Within DFT (r2SCAN), an unsaturated bond on a Si atom bonded to three other Si atoms, close to the interface of Al₂O₃ on Si(001) (0.5 Å into the Si from interface 2, the lower (001) face of Si against Al2O3, total charge 0, reaction: Si• + H2 → Si-H + H) (remark: one path at one site in one model; the same calculation in HSE06 missed its lab check) is found to have a reaction energy from isolated reactants to isolated products of 1.18 eV.
Within DFT (r2SCAN), a Si dangling bond (backed by three C) near the interface of SiO2 on the polar faces of 4H-SiC (0.8 Å into the 4H-SiC from interface 1, the Si face, (0001), of 4H-SiC against SiO2, total charge 0, reaction: Si• + HF → Si-F + H) (remark: one path at one site in one model; not checked against measurements) is found to have a reaction energy from isolated reactants to isolated products of -0.06 eV.
Within LC-ωPBE, a near-interface Ga dangling bond backed by three N, Si₃N₄ on the polar faces of GaN (0.6 Å into the GaN from interface 1, the Ga face, (0001), of GaN against Si3N4, total charge 0, reaction: Ga• + H2 → Ga-H + H) (remark: one path at one site in one model; an end point may not be fully relaxed; not checked against measurements) is found to have a reaction energy from isolated reactants to isolated products of 0.89 eV.